Within r2SCAN, orthorhombic MgZnO<sub>2</sub> (space group Pna2<sub>1</sub>) is found to have a density of 4.28 g/cm³, an energy above competing phases of 52 meV/atom and a cohesive energy of 4.47 eV/atom.
Within r2SCAN, Mg2MnAu3Sb3 (space group I-4m2) is found to have a density of 8.72 g/cm³, an energy above competing phases of 12 meV/atom, a cohesive energy of 3.12 eV/atom and a states at Fermi level of 0.10 per eV per atom.
trigonal NaLiCl<sub>2</sub> (space group P3m1) was studied in r2SCAN, where its density equals 1.91 g/cm³, its energy above competing phases equals 51 meV/atom and its cohesive energy equals 3.35 eV/atom.
Within r2SCAN, cubic ScHf<sub>3</sub>N<sub>4</sub> (space group Pm-3m) is found to have a density of 11.49 g/cm³, an energy above competing phases of 7 meV/atom, a cohesive energy of 7.29 eV/atom and a states at Fermi level of 0.26 per eV per atom.
Within r2SCAN, zinc blende gallium monoarsenide is found to have a density of 5.28 g/cm³, an energy above competing phases of -454 meV/atom and a cohesive energy of 3.31 eV/atom. In the lab, it shows a density of 5.32 g/cm³ (zincblende, 300 K) and a cohesive energy of 151.7 kcal/mol, or 3.289 eV per atom (sphalerite, heat of atomization from formation and evaporation heats).
MoAs2Te2 (space group P3m1) was studied in r2SCAN+rVV10, where its density equals 6.44 g/cm³, its energy above competing phases equals 9 meV/atom and its cohesive energy equals 3.60 eV/atom.
Within r2SCAN, tetragonal Sr<sub>3</sub>Fe<sub>2</sub>Nb<sub>4</sub>O<sub>11</sub> (space group P4/mmm) is found to have a density of 5.95 g/cm³, an energy above competing phases of 104 meV/atom, a cohesive energy of 6.25 eV/atom and a states at Fermi level of 0.29 per eV per atom.
Ca2Th4P5 (space group I4/mmm) was studied in r2SCAN, where its density equals 7.04 g/cm³, its energy above competing phases equals 65 meV/atom, its cohesive energy equals 5.59 eV/atom and its states at Fermi level equals 0.50 per eV per atom.